## Si(111) whose top-layer Si atoms each carry one H, etch step (*Si)GeI3 + H(g) → *Si• + GeHI3(g) (H• breaking the last Ge-Si back bond, from the Ge side), cell area 1.15 nm²
rev-vdW-DF2//r²SCAN+rVV10 results
remark: not checked against measurements
energy of adsorption before the reaction step (negative if bound): -0.09 eV
reaction energy ΔE = E(separated products) − E(separated reactants): -0.56 eV

## α-cristobalite SiO₂(101) surface with 4.9 single silanol groups/nm², reaction O-SiHCl2* + H → O-SiHCl* + HCl (ligand's removal by a hydrogen atom; following O-H* + SiHCl3 → O-SiHCl2* + HCl; the grafted Si is bonded to one O of the surface), simulation cell of area 1.63 nm²
HSE06-D3(BJ)//r²SCAN+rVV10 with a CCSD(T) cluster correction results
remark: not checked against measurements; no other adsorption site was searched
energy change on reactant adsorption (adsorbed minus separated): -0.02 eV